Simulation summary

Formula; Space group; Theory; Calculated min. direct gap [eV]
MnSnAs2; I-42d; DFT (r2SCAN); 1.08